Calculated properties

r²SCAN run on Cr₃Zn₂N (P4₁32, no. 213) (remark: metallic, and in good metals electrons carry most of the heat) finished: bulk over shear modulus = 1.38, longitudinal sound speed = 6.10 km/s, transverse sound speed = 3.70 km/s, mean sound speed = 4.09 km/s, Debye temperature = 531 K, minimum lattice thermal conductivity = 1.4 W/(m K)
r²SCAN run on SrBiO(AsO4) (P-1) finished: field gradient Vzz (Sr) = 3.52 ×10²¹ V/m², field gradient's asymmetry (Sr) = 0.51, quadrupole coupling size (Sr) = 26.0 MHz, highest NQR line (Sr) = 4.24 MHz, field gradient Vzz (Bi) = -78.5 ×10²¹ V/m², field gradient's asymmetry (Bi) = 0.39
r2SCAN+rVV10 run on BaCu₂SnSe₃S (P1, no. 1) finished: gap slope with pressure = 66.7 meV/GPa, theoretical gap slope with log volume = -2.35 eV, theoretical least direct gap slope with log volume = -2.35 eV, hydrostatic bulk modulus = 35.3 GPa
r2SCAN+U run on CdIn₂UCl₈ (P2/m, no. 10) finished: electron density of states mass = 13 m_e, effective density of conduction states at 300 K = 1.2e+21 per cm³, distance to the next conduction band of its spin = 0.37 eV, distance to the conduction bottom of the other spin = 1.07 eV, hole mass = 1.5 m_e, hole density of states mass = 1.1 m_e
r²SCAN run on CuAg3 (P4/nmm) finished: bulk modulus = 113 GPa
r2SCAN+U run on MnGeO₄ (I4₁md, no. 109) finished: electrons per atom (filled shells, O 2p) = 5.0, band centre from the valence band top (filled shells, O 2p) = -3.39 eV
r2SCAN+U+rVV10 run on Rb2MnBr5 (I4mm) finished: net moment = 0.50 μB/atom
r²SCAN run on Ti₂PtCuGa₂ (P-6m2, no. 187) finished: plasma frequency = 3.74 eV, rms Fermi velocity = 4.50 ×10⁵ m/s, resistivity times mean free path = 16.6 ×10⁻¹⁶ Ω m², lowest plasma frequency = 3.01 eV, highest plasma frequency = 4.88 eV, resistivity times mean free path along best axis = 10.4 ×10⁻¹⁶ Ω m²
r2SCAN+rVV10 run on Y2PdSb2 (P63mc), 121Sb Mössbauer spectrum finished: mean isomer shift against InSb = 1.80 mm/s
r²SCAN run on AgBiO(SeO4) (C2/c) finished: energy above hull = 126 meV/atom, cohesive energy = 3.46 eV/atom, density = 5.94 g/cm³, formation energy with spin-orbit coupling = -0.664 eV/atom
r2SCAN+rVV10 run on TlLuMnSe₃ (Cmcm, no. 63) finished: mean electron mass = 1.60 m_e
r2SCAN+rVV10 run on CaIrBi2 (P4/nmm) finished: wavelength (dip in reflectance) = 430 nm, reflectance (dip in reflectance) = 41 %